DFT results

Ba2ZnS3 (Pnma) | Boltzmann equation in r²SCAN | share of the lattice thermal conductivity that is tunnelling between modes at 300 K by the Boltzmann equation in r2SCAN: 10.00 % | ratio of the best direction's lattice thermal conductivity to the worst's at 300 K by the Boltzmann equation in r2SCAN: 1.64 | lattice thermal conductivity in its worst direction at 300 K by the Boltzmann equation in r2SCAN: 1.29 W/(m K) | mean width of the phonons, as a share of their frequency, at 300 K by the Boltzmann equation in r2SCAN: 2.70 % | mean lattice thermal conductivity in r2SCAN at 300 K: 1.6 W/(m K)
Pt3CaO6 (Cmmm, #65) | Boltzmann equation in r²SCAN | share of the lattice thermal conductivity that is tunnelling between modes at 300 K by the Boltzmann equation in r2SCAN: 0.38 % | ratio of the best direction's lattice thermal conductivity to the worst's at 300 K by the Boltzmann equation in r2SCAN: 1.43 | lattice thermal conductivity in its worst direction at 300 K by the Boltzmann equation in r2SCAN: 36.04 W/(m K) | mean width of the phonons, as a share of their frequency, at 300 K by the Boltzmann equation in r2SCAN: 0.57 % | mean lattice thermal conductivity in r2SCAN at 300 K: 43.5 W/(m K)